| Crystal | Space group | Functional | Remark | Result |
|---|---|---|---|---|
| Mn2Ga2Si | P-3m1 | HSE06 hybrid DFT | - | calculated E$_{g}$ 0.0 eV |
| Mg2PdZn | Cmcm | r2SCAN meta-GGA | - | L* (CIELAB colour) 87; CIE 1976 a* coordinate 0.00; colour coordinate b* 3; metric chroma C*$_{ab}$ 3 |
| C19H15N3O | P-1 | r²SCAN+rVV10 shifted to the HSE06 gap | - | direct absorption onset at α = 1 μm⁻¹ 3.95 eV; calculated absorption onset relative to the band gap 0.01 eV; direct absorption onset at α = 10 μm⁻¹ 4.83 eV; 589 nm absorption coefficient due to k-conserving transitions 0.00 per μm; η$_{max}$ of an ideal 0.5 μm thick solar cell (direct transitions only) 0.0 % |
| PdCu2Al3 | P4/mmm | r2SCAN meta-GGA | metallic, and in good metals electrons carry most of the heat | bulk/shear modulus ratio 2.86; P-wave velocity V$_{P}$ 5.73 km/s; shear-wave speed c$_{s}$ 2.80 km/s; average sound velocity 3.14 km/s; characteristic Debye temperature Θ 394 K; minimum lattice thermal conductivity κ$_{min}$ 1.1 W m-1 K-1 |
| ZnNiAs2O7 | P21/c | r²SCAN+U | - | 4p orbital population per As atom (occupied states) 1.2; occupied As 4p band center relative to the valence band maximum -5.24 eV; 2p orbital population per O atom (occupied states) 5.1; occupied O 2p band center relative to the valence band maximum -2.94 eV |
| cesium dysprosium lutetium sulfide Cs$_{2}$DyLuS$_{4}$ | P$\bar{3}$m1 | r²SCAN+rVV10 | - | 3p orbital population per S atom (occupied states) 4.9; occupied S 3p band center relative to the valence band maximum -1.49 eV |
| rubidium sodium cobalt fluoride Rb$_{2}$NaCoF$_{6}$ | Immm | r²SCAN+U | - | average volume of rubidium atoms by Bader partitioning 23.2 Å³; average volume of sodium atoms by Bader partitioning 7.8 Å³; average volume of cobalt atoms by Bader partitioning 7.1 Å³; average volume of fluorine atoms by Bader partitioning 14.5 Å³ |
| C$_{5}$H$_{8}$Cu$_{2}$N$_{4}$ | Pna2$_{1}$ | r²SCAN+rVV10 | - | electron effective mass 0.99 m_0 |
| intermetallic CaCu | Cmcm | r2SCAN meta-GGA | - | reflectivity at 450 nm 56 %; reflectivity at 550 nm 71 %; reflectivity at 633 nm 64 %; reflectivity at 650 nm 63 % |
| Ti2W5 | R-3m | r2SCAN meta-GGA | - | nearest-neighbour W–W distance 2.66 Å; minimum titanium–tungsten bond distance d$_{min}$ 2.71 Å |
| vanadium oxide V$_{2}$O$_{3}$ | Pbca | r²SCAN+U | - | average volume of vanadium atoms by Bader partitioning 8.0 Å³; average volume of oxygen atoms by Bader partitioning 11.3 Å³ |
| BaAu$_{2}$GeSe$_{2}$S$_{2}$ | C2 | r²SCAN+rVV10 | - | m*$_{DOS}$ (electrons) 0.49 m_0; effective density of states in the conduction band at 300 K 8.5e+18 cm^-3; energy difference between the first and second conduction bands 1.47 eV; effective hole mass 0.49 m_0; hole DOS mass m$_{dh}$ 0.62 m_0; 300 K effective density of valence-band states N$_{V}$ 1.2e+19 cm^-3 |